Simulation summary

r2SCAN+rVV10 predicts that an N atom (in C6H23HfN6Ti; bonded to H, Ti and Hf; donating an H bond to N) of the adsorbed product of the step Hf-N-H* + Ti(NMe2)4 → Hf-N-Ti(NMe2)3* + HNMe2 (earlier: HfCl4 binds at N-H and loses Cl as HCl, then NH3 replaces the grafted group's Cl with NH2, releasing HCl (three times)) on β-Si₃N₄(0001) (6.0 NH₂/nm², 6.0 NH/nm²) (surface concentration Γ = 0.67 nm⁻²) (remark: the product may have lower forms) has a bond distance R(N–H) of 1.02 Å, a bond distance R(N–Ti) of 1.96 Å, a bond distance R(N–Hf) of 2.02 Å, a donated H-bond length (H···N) of 2.17 Å and a height z (z = 0 at the top heavy atom of the adsorbate-free surface) of 1.4 Å.